ThCN (C2/m, No. 12) / r²SCAN / average electron effective mass 1.80 m_0
Sn₄OF₆ (P2₁2₁2₁, No. 19) / r²SCAN / average electron effective mass 2.00 m_0